{"compound": "cubic scandium sesquioxide", "system": "V_{Sc}-V_{O}, charge -3, on the Sc site with 6 O at 2.12 Å, atom: Sc with 5 O at 2.06 to 2.22 Å, 2.1 Å from the defect", "method": "DFT (r2SCAN)", "remark": "the vacancy's electrons may be shared out unevenly", "Bader charge of Sc (ground state) [e]": 1.63, "change in the Bader charge of Sc (from the perfect crystal) [e]": -0.44}